DFT results

IrCo [P-3m1], (10-10) surface, 9.2 Å film; HSE06; electronic DOS in a window of about ±0.2 eV centered on the Fermi energy: 0.514 states/eV per atom; degree of spin polarisation around EF: -9.64 %; largest on-site spin moment: 2.234 Bohr magnetons
tetragonal Y3Te2Se [I4/mmm]; r2SCAN; electronic DOS in a window of about ±0.2 eV centered on the Fermi energy: 0.485 states/eV per atom
tetragonal Pt4AgCu5 intermetallic [P4/mmm], (101)-oriented surface, t_film = 5.4 Å; LDA; electronic DOS in a window of about ±0.2 eV centered on the Fermi energy: 0.858 states/eV per atom
trigonal CoAuIn intermetallic [P3m1]; vdW-DF-cx; electronic DOS in a window of about ±0.2 eV centered on the Fermi energy: 0.811 states/eV per atom; degree of spin polarisation around EF: -38.44 %; largest on-site spin moment: 0.986 Bohr magnetons
Sc5Cu4Al intermetallic, slab model of the (101) surface, ~13 Å thick ({510} of the parent cubic lattice), outermost Cu replaced by Ag; r2SCAN; electronic DOS in a window of about ±0.2 eV centered on the Fermi energy: 0.648 states/eV per atom; degree of spin polarisation around EF: 0.51 %; largest on-site spin moment: 0.346 Bohr magnetons
hexagonal Sc3Ga intermetallic [P63/mmc], (0001)-oriented surface, t_film = 9.8 Å; r2SCAN; electronic DOS in a window of about ±0.2 eV centered on the Fermi energy: 1.440 states/eV per atom
V3SiC [Pnma], (001) surface, 22.2 Å film; vdW-DF3-opt2; electronic DOS in a window of about ±0.2 eV centered on the Fermi energy: 0.724 states/eV per atom
tetragonal Co6Pd intermetallic [I4/mmm]; r2SCAN+rVV10; electronic DOS in a window of about ±0.2 eV centered on the Fermi energy: 0.752 states/eV per atom; degree of spin polarisation around EF: -61.31 %; largest on-site spin moment: 2.053 Bohr magnetons
monoclinic palladium germanide (Pd5Ge) [C2/m], (110)-oriented surface, t_film = 4.4 Å; HSE06; electronic DOS in a window of about ±0.2 eV centered on the Fermi energy: 0.412 states/eV per atom
AuSn2 [C2/c], (001) surface, 10.7 Å film; r2SCAN+SOC (remark: doubtful); electronic DOS in a window of about ±0.2 eV centered on the Fermi energy: 0.484 states/eV per atom
tetragonal strontium palladium silver arsenide (SrPdAgAs2) [P4/nmm], (100)-oriented surface, t_film = 6.6 Å; MS-B86bl; electronic DOS in a window of about ±0.2 eV centered on the Fermi energy: 0.652 states/eV per atom
Y5InTe4, (001) film, about 9 Å thick (on the ordered crystal's own axes), with Ga for the outermost In; BEEF-vdW; electronic DOS in a window of about ±0.2 eV centered on the Fermi energy: 0.405 states/eV per atom